cubic CaSiO3 perovskite (Pm-3m), Ti substituting for Ca (Ti_Ca), 1-in-8 replacement / DFT-PBEsol / net spin magnetization integrated over the cell 2 Bohr magnetons / max. atomic spin moment ms 1.643 Bohr magnetons
BaV2O6 (C2/m), neutral vacancy on the O sublattice (v_O) (site 2 of 3), 27-atom simulation cell / DFT-PBEsol / net spin magnetization integrated over the cell 2 Bohr magnetons / max. atomic spin moment ms 0.362 Bohr magnetons
WZ InP, Ir substituting for In (Ir_In), 1-in-18 replacement / r2SCAN+rVV10 (remark: doubtful) / net spin magnetization integrated over the cell 0.500 Bohr magnetons / max. atomic spin moment ms 0.166 Bohr magnetons
CaIn2PbCl6 (R3), neutral In interstitial (In_i), 30-atom simulation cell / AM05 (remark: doubtful: the moment doesn't fit the electron count, so bands are partly filled on this k-mesh) / net spin magnetization integrated over the cell 0.556 Bohr magnetons / max. atomic spin moment ms 0.066 Bohr magnetons
Mn7Fe (Fm-3m), neutral vacancy on the Mn sublattice (V_Mn) (next to 2 Fe and 10 Mn), 32-atom simulation cell / DFT-r2SCAN (remark: doubtful) / net spin magnetization integrated over the cell 114 Bohr magnetons
Hf5S7Se3, Br substituting for S (site 6 of 7) in a sheet, 1 in 14 / DFT-PBEsol (remark: doubtful) / net spin magnetization integrated over the cell 0.305 Bohr magnetons / max. atomic spin moment ms 0.032 Bohr magnetons
1T-VSe2 (P-3m1), Bi substituting for Se (Bi_Se), 1-in-18 replacement / HSEsol (remark: doubtful: the cells may differ in a second way, such as a distortion that only some of them made, so their differences needn't come from the stated change) / net spin magnetization integrated over the cell 11.76 Bohr magnetons / max. atomic spin moment ms 1.639 Bohr magnetons
stannite Cu2CdSnS4, vanadium substituting for Sn, 1-in-4 replacement / DFT-r2SCAN / net spin magnetization integrated over the cell 1.002 Bohr magnetons / max. atomic spin moment ms 1.318 Bohr magnetons
MnCd7As16 (C2), large pair separation / DFT-PBEsol / net spin magnetization integrated over the cell 9.989 Bohr magnetons / max. atomic spin moment ms 4.212 Bohr magnetons / energy of the pair relative to the two isolated defects 0.027 eV
In6P3As2Sb (Pm), neutral P vacancy (site 3 of 3), 24-atom cell / DFT-r2SCAN (remark: doubtful: the moment doesn't fit the electron count, so bands are partly filled on this k-mesh) / net spin magnetization integrated over the cell 0.868 Bohr magnetons / max. atomic spin moment ms 0.102 Bohr magnetons
Zr2VTe6, neutral Te vacancy (next to 2 V and 1 Zr) in a sheet, 27-atom cell / DFT-PBEsol (remark: doubtful) / net spin magnetization integrated over the cell 5.058 Bohr magnetons
Nb4VC2N3 (P3m1), Co substituting for vanadium (Co_V), 1-in-4 replacement / DFT (LDA) (remark: doubtful) / net spin magnetization integrated over the cell 0.165 Bohr magnetons